{"formula": "monoclinic Rb₂TaNiS₄", "sg": "C2/c, monoclinic", "xc": "DFT-HSE06", "computed minimum direct band gap [eV]": 2.58, "computed band gap including spin-orbit coupling [eV]": 2.55}